Simulation summary

## hexagonal La2O3 in P-3m1, F on O's site next to a vacancy of O, charge -2, spin 3/2, on the O site with 6 La at a mean 2.73 Å and the O site with 4 La at a mean 2.39 Å, about Cs symmetry
DD-PBE0 on HSE06 geometries results
remark: the ground state is unsure
net spin on all the F atoms: 0.08 electrons
net spin on all the La atoms: 1.89 electrons
net spin on all the O atoms: 1.03 electrons

## MgO in #225, vacancy on the Mg sublattice neighboring F substituting for O, q = 0, S = 1/2, near-C4v symmetry
r2SCAN on HSE06 geometries results
remark: HSE06, which gave the structure, may spread the hole too far
net spin on all the F atoms: 0.00 electrons
net spin on all the Mg atoms: -0.02 electrons
net spin on all the O atoms: 1.02 electrons

## monoclinic Ga2O3, Zn substituting for Ga neighboring F substituting for O, +1 charge state, total spin 1/2, 4-coordinate Ga site (average Ga–O distance 1.84 Å) and 3-coordinate O site (average O–Ga distance 1.91 Å), approximate point group C1
DD-PBE0 on HSE06 geometries results
net spin on all the F atoms: 0.00 electrons
net spin on all the Ga atoms: -0.02 electrons
net spin on all the O atoms: 1.02 electrons
net spin on all the Zn atoms: 0.00 electrons

## monoclinic ZrO2 in #14, Nb substituting for Zr neighboring F substituting for O, q = +1, S = 1/2, 3-fold coordinated O site with a mean Zr–O distance of 2.09 Å, approximate C1 symmetry
HSE results
net spin on all the F atoms: 0.03 electrons
net spin on all the Nb atoms: 0.79 electrons
net spin on all the O atoms: 0.15 electrons
net spin on all the Zr atoms: 0.03 electrons